[VASP (PBEsol with hybrid band edges)] SnS doped to 10^19.63 cm⁻³ with sodium and grown at 700 °C with the anion chemical potential a fraction 1 of the way from the anion-poor to the anion-rich limit: log10 of the free hole concentration p in cm⁻³ = 19.95, log10(compensating charge concentration [cm^-3]) = 14.97, log₁₀ of the solute saturation concentration in cm⁻³ = 20.55, supersaturation Δμ = -0.362 eV